- (021) CeZr6Sn16TcO48 surface in C2/m: r2SCAN surface energy 1.19 J m⁻²
- (10-11) Ti5CuAl3 surface in P6_3/mcm: r2SCAN surface energy 2.03 J m⁻²
- germanium disulphide (GeS2) in I-42d, (101) surface plane: r2SCAN surface energy 0.55 J m⁻²
- dysprosium orthovanadate (DyVO4) in I4_1/amd, (310) surface plane: r2SCAN surface energy 0.83 J m⁻²
- lanthanum oxytelluride (La2O2Te) in I4/mmm, (001) surface plane: r2SCAN+rVV10 surface energy 0.88 J m⁻²
- (21-30) Ba7I2F12 surface in P-6: r2SCAN surface energy 0.44 J m⁻²
- K4Bi3SbO12 in R3, (21-31) surface: r2SCAN (remark: may be polar) surface energy 0.76 J m⁻²
- (015) CoIr2 surface in Immm: r2SCAN surface energy 2.47 J m⁻²
- (11-21) ZrV17B36 surface in P6/mmm: r2SCAN surface energy 2.67 J m⁻²
- (001) MoP2S surface in P-1: r2SCAN surface energy 0.39 J m⁻²
- (331) Hf3W3N surface in Fd-3m: r2SCAN surface energy 2.72 J m⁻²
- MoO3 in P63/m, (11-20) surface: r2SCAN surface energy 0.31 J m⁻²
- (11-3) CaHf15O31 surface in P1: r2SCAN surface energy 1.15 J m⁻²
- Mg2CdAs2 in Ibca, (101) surface: r2SCAN surface energy 0.65 J m⁻²
- CaCu(PO4)(OH) in P212121, (201) surface: r2SCAN surface energy 0.69 J m⁻²
- (111) Si2(CN2)N2 surface in Aea2: r2SCAN+rVV10 (remark: may be polar) surface energy 1.82 J m⁻²
- (100) CaY2O4 surface in Fd-3m: r2SCAN (remark: may be polar) surface energy 1.60 J m⁻²
- Mg6Zr2C in R-3m, (0001) surface: r2SCAN surface energy 0.67 J m⁻²
- (001) LiRuAl2 surface in P4/mmm: r2SCAN surface energy 0.97 J m⁻²
- (010) HgBe2Te3 surface in Imm2: r2SCAN+rVV10 surface energy 0.44 J m⁻²
- (10-1) In7Ga16SbN24 surface in Pm: r2SCAN surface energy 1.42 J m⁻²
- Nb5WOs2 in P3121, (0001) surface: r2SCAN surface energy 3.05 J m⁻²
- SrAl2C2 in I4/mmm, (105) surface: r2SCAN surface energy 1.17 J m⁻²
- (011) X1-lanthanum monosilicate surface: r2SCAN surface energy 0.94 J m⁻²